Task: estimate the Boltzmann equation in r²SCAN result for KLiTe in P4/nmm, No. 129.
Answer: share of the lattice thermal conductivity that is tunnelling between modes at 300 K by the Boltzmann equation in r2SCAN 3 %, mean lattice thermal conductivity in r2SCAN at 300 K 2.36 W/(m K), ratio of the best direction's lattice thermal conductivity to the worst's at 300 K by the Boltzmann equation in r2SCAN 1.93, lattice thermal conductivity in its worst direction at 300 K by the Boltzmann equation in r2SCAN 1.45 W/(m K) and mean width of the phonons, as a share of their frequency, at 300 K by the Boltzmann equation in r2SCAN 2.1 %